{"compound": "Al₂GaPN₂", "space_group": "P3m1, no. 156", "method": "PBEsol", "lowest ω_opt(Γ) (< 0 if imaginary) [cm⁻¹]": 107.4}
{"compound": "La₂Sr", "space_group": "I4/mmm, no. 139", "method": "PBEsol", "lowest ω_opt(Γ) (< 0 if imaginary) [cm⁻¹]": 63.25, "phonon-induced electrical resistivity parallel to the basal plane at 300 K [μΩ cm]": 66.37, "phonon contribution to the c-axis resistivity at 300 K [μΩ cm]": 237.2, "EPC constant λ": 0.674, "electron mean free path λ (300 K) [nm]": 2.365}